First-principles data

compound, case, method, remark, ΔE_seg from a substitutional site in bulk MoSi₂ (negative = attractive) [eV]
P_Mo at the (114)[1-10] symmetric tilt grain boundary in C11b MoSi₂, "one solute per 0.81 nm² of GB, occupying the most loosely packed Mo site", r²SCAN, not checked against measurements; the solute relaxes over 1 Å off that site, -2.82
Cl_Si substitutional defect at the coincidence-site interface of tetragonal-phase MoSi₂(110) and N-terminated TiN(111), "solute substitution for Si at a distance of 0.8 Å from the interface plane, one solute per 0.71 nm², 4:9 surface-cell coincidence, 0.1° rotation, strain on TiN 0.9% and 0.6%", r²SCAN, "not checked against measurements; an idealized interface, with no sites tried inside the TiN; the solute relaxes over 1 Å off that site", -1.89